Calculated properties

Calculations on the (100) tetragonal rubidium calcium fluoride RbCaF3 surface (P4/mbm) (film thickness 12.5 Å) with SCAN+rVV10 (remark: doubtful: it includes the strain energy of another functional's geometry) yield a surface energy σ of 0.7 J/m².
Calculations on the (100) tetragonal Pd-Zn compound PdZn3 surface (I4/mmm) (film thickness 9.2 Å) with WC (remark: doubtful: it includes the strain energy of another functional's geometry) yield a surface energy σ of 1.5 J/m².
With SevenNet-l3i5 (machine-learned potential), we obtain for the (100) surface of ThOsSi3 (I4mm) (12.6 Å film) a surface energy σ of 1.2 J/m².
With BLYP, we obtain for the (110) tetragonal Ru-Ir-Ni-Al compound RuIr2NiAl4 surface (P4mm) (film thickness 6.3 Å) (remark: doubtful: it includes the strain energy of another functional's geometry) a surface energy σ of 1.4 J/m².